{"compound": "SiO2/Ge(001) system", "system": "interface 2", "method": "r2SCAN", "remark": "one small model of the interface; the same calculation in HSE06 missed its lab check", "ΔE_v (Ge VBM − a-SiO2 VBM) [eV]": 3.09, "conduction band edge offset between Ge and amorphous SiO2 (positive when the Ge edge is lower) [eV]": 3.01}
{"compound": "stack of SiO2 on the polar faces of 4H-SiC", "system": "interface 1, the Si face, (0001), of 4H-SiC against SiO2", "method": "TASK", "remark": "one small model of the interface; the same calculation in HSE06 missed its lab check", "valence band offset (VBM of 4H-SiC less that of amorphous SiO2) [eV]": 2.03, "conduction band offset (CBM of amorphous SiO2 less that of 4H-SiC) [eV]": 3.51}
{"compound": "stack of Si3N4 on the polar faces of Al0.25Ga0.75N", "system": "interface 1, the metal face, (0001), of Al0.25Ga0.75N against Si3N4", "method": "r2SCAN", "remark": "one small model of the interface; the same calculation in HSE06 missed its lab check", "valence-band offset between Al0.25Ga0.75N and amorphous Si3N4, positive when the Al0.25Ga0.75N VBM is higher [eV]": -0.79, "conduction band minimum of amorphous Si3N4 relative to the Al0.25Ga0.75N conduction band minimum [eV]": 1.44}
{"compound": "a stack of HfO2/SiO2 on Si(001) (model 2)", "system": "interface 3, the second interface of SiO2 with HfO2", "method": "TASK", "remark": "one small model of the interface; the same calculation in HSE06 missed its lab check", "VB offset (positive when the VBM of a-SiO2 lies above that of a-HfO2) [eV]": -0.84, "height of the amorphous HfO2 conduction band edge above that of amorphous SiO2 [eV]": -2.34}
{"compound": "stack of SiO2 on Si(111) (model 2)", "system": "interface 1", "method": "r2SCAN", "remark": "one small model of the interface; the same calculation in HSE06 missed its lab check", "ΔE_v (Si VBM − a-SiO2 VBM) [eV]": 3.22, "conduction band edge offset between Si and amorphous SiO2 (positive when the Si edge is lower) [eV]": 2.38}
{"compound": "stack of pseudomorphic GaP on Si(001)", "system": "interface 2", "method": "HSE06", "remark": "this method missed its lab check", "valence band offset (VBM of Si less that of GaP) [eV]": 0.75}
{"compound": "single-layer HfSe2 stacked on polar single-layer CuInP2Se6", "system": "√3×√3 on 1×1 cells, rotated by 30°, the polar layer strained to fit, the polar layer's dipole away from HfSe2, which lies on its side without the Cu", "method": "HSE06 on r²SCAN+rVV10 geometries", "remark": "not checked against measurements", "VBO (HfSe2 − polar layer) [eV]": 0.426, "HfSe2 VB edge position relative to E_vac below the polar layer [eV]": -5.718, "conduction-band offset (CBO) of HfSe2 with respect to the polar layer [eV]": -0.266, "energy of the HfSe2 conduction band bottom minus the vacuum energy under the polar layer [eV]": -4.437}
{"compound": "MoS2 monolayer supported on a polar α-In2Se3-like Al2Se3 monolayer", "system": "2×2 on √3×√3 cells, rotated by 30°, the polar layer strained to fit, the polar layer's dipole away from MoS2, which lies on its sixfold side", "method": "r²SCAN+rVV10", "remark": "not checked against measurements", "VBO (MoS2 − polar layer) [eV]": 0.595, "MoS2 VB edge position relative to E_vac below the polar layer [eV]": -4.033, "conduction-band offset (CBO) of MoS2 with respect to the polar layer [eV]": 0.501, "energy of the MoS2 conduction band bottom minus the vacuum energy under the polar layer [eV]": -2.299}
{"compound": "GeO2/Ge(110) system", "system": "interface 2", "method": "HISS", "remark": "one small model of the interface; the same calculation in HSE06 missed its lab check", "ΔE_v (Ge VBM − a-GeO2 VBM) [eV]": 3.92, "conduction band edge offset between Ge and amorphous GeO2 (positive when the Ge edge is lower) [eV]": 1.43}
{"compound": "a stack of amorphous Al2O3 on amorphous InGaZnO4", "system": "interface 1", "method": "r2SCAN", "remark": "one small model of the interface; the same calculation in HSE06 missed its lab check", "VB offset (positive when the VBM of a-InGaZnO4 lies above that of a-Al2O3) [eV]": -0.36, "height of the amorphous Al2O3 conduction band edge above that of amorphous InGaZnO4 [eV]": 3.22}
{"compound": "single-layer MoS2 stacked on polar single-layer CuInP2S6", "system": "2×2 on 1×1 cells, the polar layer strained to fit, the polar layer's dipole towards MoS2, which lies on its side with the Cu", "method": "HSE06 on r²SCAN+rVV10 geometries", "remark": "not checked against measurements", "VBO (MoS2 − polar layer) [eV]": 0.327, "MoS2 VB edge position relative to E_vac below the polar layer [eV]": -6.864, "conduction-band offset (CBO) of MoS2 with respect to the polar layer [eV]": 0.073, "energy of the MoS2 conduction band bottom minus the vacuum energy under the polar layer [eV]": -4.707}
{"compound": "amorphous Hf0.5Zr0.5O2/amorphous SiO2 heterostructure", "system": "interface 1", "method": "TASK", "remark": "one small model of the interface; the same calculation in HSE06 missed its lab check", "VB offset (positive when the VBM of a-Hf0.5Zr0.5O2 lies above that of a-SiO2) [eV]": 0.78, "height of the amorphous SiO2 conduction band edge above that of amorphous Hf0.5Zr0.5O2 [eV]": 2.72}
{"compound": "amorphous ZrO2/amorphous SiO2 heterostructure", "system": "interface 2", "method": "TASK", "remark": "one small model of the interface; the same calculation in HSE06 missed its lab check", "VB offset (positive when the VBM of a-ZrO2 lies above that of a-SiO2) [eV]": 0.46, "height of the amorphous SiO2 conduction band edge above that of amorphous ZrO2 [eV]": 3.36}
{"compound": "stack of orthorhombic HfO2(100) on amorphous SiO2", "system": "interface 2", "method": "TASK", "remark": "one small model of the interface; the same calculation in HSE06 missed its lab check", "valence band offset (VBM of orthorhombic HfO2 less that of amorphous SiO2) [eV]": 0.40, "conduction band offset (CBM of amorphous SiO2 less that of orthorhombic HfO2) [eV]": 2.29}
{"compound": "a stack of amorphous Al2O3 on β-Ga2O3(-201)", "system": "interface 2", "method": "HISS", "remark": "one small model of the interface; the same calculation in HSE06 missed its lab check", "valence band offset (VBM of β-Ga2O3 less that of amorphous Al2O3) [eV]": -0.75, "conduction band offset (CBM of amorphous Al2O3 less that of β-Ga2O3) [eV]": 1.91}
{"compound": "monolayer PtSe2 on a polar monolayer of α-In2Se3-type Ga2Se3", "system": "1×1 on 1×1 cells, the polar layer strained to fit, the polar layer's dipole away from PtSe2, which lies on its sixfold side", "method": "rev-vdW-DF2 with spin-orbit coupling", "remark": "not checked against measurements", "VBO (PtSe2 − polar layer) [eV]": 0.474, "PtSe2 VB edge position relative to E_vac below the polar layer [eV]": -4.370, "conduction-band offset (CBO) of PtSe2 with respect to the polar layer [eV]": 0.549, "energy of the PtSe2 conduction band bottom minus the vacuum energy under the polar layer [eV]": -3.333}